First-principles data

Compound & Symmetry & Functional & Electronic density of states near the Fermi level (within about 0.2 eV) [states/eV per atom] & Degree of spin polarisation around E$_{F}$ [%] & Maximum local spin moment [μ_B] \\
\hline
VHfS$_{4}$ & C2/m, #12 & DFT-r2SCAN & 0.338 & 89.39 & 1.193 \\